compound	space group	case	functional	result	lab value
NbTa	Cmmm	same cell size and shape as NbMo	DFT-r2SCAN	resistivity at 300 K 14 μΩ cm	unstrained Nb0.5Ta0.5 (alloy, Im-3m): resistivity 16.66 μΩ cm (300 K, drawn wire)
As3Ga7P3Sb	R3m	-	MACE-MPA-0 (machine-learned potential)	elastic constant C44 32.04 GPa; Poisson's ratio (Hill average) 0.278; Vickers hardness (empirical estimate) 5.320 GPa; longitudinal speed of sound in a polycrystal 4.914 km/s; transverse speed of sound in a polycrystal 2.725 km/s; elastic Debye temperature 316.9 K	-
La2PSe	P4/mmm	-	DFT-PBEsol	elastic Debye temperature 299.9 K	-
Mo2NbSe2Te4	P3m1	(0001)-plane biaxial strain: -1.5%	r²SCAN+rVV10	density of states within about 0.2 eV of the Fermi level 0.510 states/eV per atom; energy relative to the unstrained cell 5.497 meV/atom; mean in-plane stress, positive in tension -2.516 GPa	-